Computed values

Formula	Symmetry	Case	Functional	Result
Ba3 Hf1 S3 Se4 Sn1	No. 173	(12-30) face	r²SCAN+rVV10	specific surface energy 0.58 J m⁻²
Si1 Te2	No. 146	-	DD-RSH-CAM with spin-orbit coupling	theoretical band gap 2.13 eV
Li2 Se2 Si1 Te2 Zn1	No. 7	-	derived from HSE06, and from the study of doping limits (r²SCAN+rVV10, against HSE06's band edges)	separation of the n-type and p-type Fermi-level pinning energies 0.62 eV
Co2 Cu1 Hf3 In1 Sb2	No. 156	-	r2SCAN	formation energy -0.52 eV atom⁻¹
B4 Ge3 K4 Si16	No. 218	neutral silicon vacancy defect (v_Si), Si-rich limit	r2SCAN	defect formation enthalpy ΔHf 3.14 eV
CuV2O6	Pbcn	-	r²SCAN+U+rVV10	compression modulus 162 GPa
Co4Rh5Zn	P4/mmm	-	r2SCAN	compression modulus 217 GPa
Cu1 Mg4 O5	No. 58	compare: mixture	PBEsol against the same mixture relaxed again	PBEsol decomposition energy ΔE_decomp (compound minus competing-phase mixture) 43 meV per atom
Al1 F8 Li5	No. 186	-	r2SCAN	volume per atom 9.3 Å³/atom
B2 RhAl	-	-	r2SCAN	spin polarization of the current (negative for minority spin) 0.00 %; smallest principal plasma frequency 5.06 eV; ωp (maximum over directions) 5.06 eV; resistivity–MFP product 17.3 10⁻¹⁶ Ω m²; resistivity–mean free path product along the most favorable axis 17.3 10⁻¹⁶ Ω m²; resistivity–mean free path product along the least favorable axis 17.3 10⁻¹⁶ Ω m²
Ca1 O14 Pb3 Ru4	No. 166	-	r2SCAN	rigidity modulus 88 GPa; Young's modulus (Y) 222 GPa
Co1 Ga1 Lu1	No. 62	-	r2SCAN	calculated density 9.85 g/cm³; decomposition energy ΔEd (compound minus competing phases) 10 meV per atom; cohesion energy 4.43 eV atom⁻¹; total DOS at the Fermi energy 0.62 per eV per atom